Simulation summary

r2SCAN gives CoAg3C6P6 [P-31m, #162] (remark: without LO-TO splitting) an ω_max(Γ) of 1343 cm⁻¹.